Computed values

compound, space group, system, theory, remark, result
Ga5Au, #189, -, r²SCAN, -, crystallographic density Dx 8.417 g/cc; average nearest-neighbour interatomic distance 2.841 Å; lattice constant a 5.255 Å; c-axis length 4.500 Å; average of the 12 shortest interatomic distances from the Ga site 2.945 Å
ZrNi2P2, I4/mmm, +1% biaxial strain in the (100) plane, HSE06, -, "near-Fermi-level density of states (DOS, window half-width ≈ 0.2 eV) 0.186 states/eV per atom; ΔE vs. the undeformed cell 2.879 meV atom⁻¹; mean in-plane stress σ∥ (positive = tensile) 3.594 GPa"
Ca3In2Al, Cmmm, -, BEEF-vdW, -, "near-Fermi-level density of states (DOS, window half-width ≈ 0.2 eV) 0.452 states/eV per atom"
BiCu2In, #6, at 8 GPa, PET-OMat-S (machine-learned potential), -, lowest q = 0 optical phonon frequency ν_opt (minus sign if imaginary) 80.04 cm^-1
AlSc2N3, #139, +2% biaxial strain in the (001) plane, PBEsol, -, ΔE vs. the undeformed cell 10.27 meV atom⁻¹; mean in-plane stress σ∥ (positive = tensile) 7.667 GPa
KAlSbH, R3m, -2% biaxial strain in the (0001) plane, PBEsol, -, volume per atom 24.8 A^3/atom
NiMoO3, R-3, -2% biaxial strain in the (0001) plane, HSE06, "doubtful: the run may have ended in a false, metastable or unconverged electronic or spin state", calculated energy gap 0.00 eV
GaZnAgS3, #8, -, optB88-vdW, -, me* 0.14 m_0
InSb3STe3Se2, #8, -, optB88-vdW, doubtful: it includes the strain energy of another functional's geometry, energy relative to the composition-weighted average of InSb3STe5 and InSb3SSe5 in their Cm forms -12.94 meV atom⁻¹
Bi2Ag3K3, #166, -, PBEsol, -, compression modulus 20 GPa
calcium dioxide, #71, -1.5% biaxial strain in the (100) plane, PET-OMat-S (machine-learned potential), -, ΔE vs. the undeformed cell 2.899 meV atom⁻¹; mean in-plane stress σ∥ (positive = tensile) -2.417 GPa
Li2Ba2SbBi, #187, -, HSE06, -, formation energy per atom -1.05 eV/atom
FeInPbF6, #156, -, PBEsol, -, magnetization M 0.56 μB per atom
Cs2AuI, P4/mmm, -, LDA, -, me* 0.33 m_0
TiSi2S6, P-31m, -, HISS, doubtful, calculated energy gap 0.32 eV
Sn2Eu3Se2Te3, #160, -, HISS, -, magnetization M 2.10 μB per atom